DFT results

[HSE06 hybrid DFT] RuIr2Co2, (0001)-oriented slab, around 10 Å in thickness, indices relative to the ordered structure's axes (remark: doubtful): work function = 5.58 eV